ωB97X-D3(BJ) run on gaseous YCl3(CO)⁻, doublet, anion of: carbonyltrichloroyttrium finished: energy of zero-point vibrations = 0.250 eV, maximum harmonic wavenumber ν̃_max = 1946 cm⁻¹
HSE run on Si, Te-vacancy pair (Te_Si–v_Si), total spin moment of 1 μB in the +1 charge state and 2 μB in the 0 charge state (remark: the spin is unsure) finished: ε(+/0) − Ev = 0.51 eV, Ec − ε(+/0) = 0.63 eV
B2GP-PLYP-D3(BJ)//ωB97X-D3(BJ) run on gaseous Si2H5Cl, name: chlorodisilane finished: vertical ionisation energy (VIE) = 10.35 eV, adiabatic ionization potential = 9.45 eV, adiabatic electron affinity = 0.07 eV
rev-vdW-DF2 run on CH3CCH2 adsorbed on the N/Ti-terminated TiN(100) surface (remark: this method missed its lab check) finished: formation energy w.r.t. CH4(g) + H2(g) = 3.12 eV